BaO (F-43m)
functional: AM05
longitudinal speed of sound in a polycrystal: 3.718 km/s
transverse speed of sound in a polycrystal: 1.442 km/s
elastic Debye temperature: 164.9 K
lab value: BaO (NaCl type, Fm-3m): Debye temperature = 291 K (from elastic constants); BaO (rock salt, Fm-3m): longitudinal speed of sound = 4.523 km/s (298 K, adiabatic, Hill average of single-crystal constants, ultrasonic pulse), transverse speed of sound = 2.436 km/s (single crystal, 298 K, Hill average from single-crystal constants, ultrasonic pulse)

monoclinic magnesium beryllium zinc telluride MgBeZn$_{2}$Te$_{4}$ (Pm, monoclinic)
functional: PBEsol
longitudinal speed of sound in a polycrystal: 3.900 km/s
transverse speed of sound in a polycrystal: 2.072 km/s
elastic Debye temperature: 228.0 K

IrBiS (P213)
functional: r2SCAN
longitudinal speed of sound in a polycrystal: 4.500 km/s
transverse speed of sound in a polycrystal: 2.595 km/s
elastic Debye temperature: 317.5 K

monoclinic Al3 As1 In1 Sb3 (Cm, monoclinic)
functional: MACE-MPA-0 (machine-learned potential)
longitudinal speed of sound in a polycrystal: 4.298 km/s
transverse speed of sound in a polycrystal: 2.303 km/s
elastic Debye temperature: 247.8 K

hexagonal intermetallic MnNi$_{6}$Ga (P-6m2, hexagonal)
functional: PBEsol
longitudinal speed of sound in a polycrystal: 5.848 km/s
transverse speed of sound in a polycrystal: 2.999 km/s
elastic Debye temperature: 451.2 K

Heusler TiFe$_{2}$Si
functional: r2SCAN
longitudinal speed of sound in a polycrystal: 8.320 km/s
transverse speed of sound in a polycrystal: 4.973 km/s
elastic Debye temperature: 731.5 K

orthorhombic cobalt chromium arsenide CoCrAs$_{2}$ (Pmn2$_{1}$, orthorhombic)
functional: PBEsol
longitudinal speed of sound in a polycrystal: 5.704 km/s
transverse speed of sound in a polycrystal: 3.206 km/s
elastic Debye temperature: 443.4 K

triclinic Al2 As5 Sc4 Se1 (P1, triclinic)
functional: r2SCAN
longitudinal speed of sound in a polycrystal: 5.370 km/s
transverse speed of sound in a polycrystal: 3.085 km/s
elastic Debye temperature: 375.4 K

triclinic Al2 As2 B2 P1 Sb1 (P1, triclinic)
functional: PET-MAD-S 1.6 (machine-learned potential)
longitudinal speed of sound in a polycrystal: 6.034 km/s
transverse speed of sound in a polycrystal: 3.576 km/s
elastic Debye temperature: 444.0 K

monoclinic C1 Hf5 O2 Zr1 (Cm, monoclinic)
functional: PBEsol
longitudinal speed of sound in a polycrystal: 4.836 km/s
transverse speed of sound in a polycrystal: 2.576 km/s
elastic Debye temperature: 344.8 K

HfTiNi8 (P4/m)
functional: PBEsol
longitudinal speed of sound in a polycrystal: 5.466 km/s
transverse speed of sound in a polycrystal: 2.607 km/s
elastic Debye temperature: 384.9 K

Zn2Al3GaSe8 (R-3m)
functional: r2SCAN
longitudinal speed of sound in a polycrystal: 4.972 km/s
transverse speed of sound in a polycrystal: 2.712 km/s
elastic Debye temperature: 324.6 K